Q: What does DFT-r2SCAN give for Li3TlTiSe4 (R3m)?
A: The magnetization M is 0.0 μB/atom.

Q: What does DFT-PBEsol give for trigonal ScHg4H3 (P3m1)?
A: The magnetization M is 0.0 μB/atom.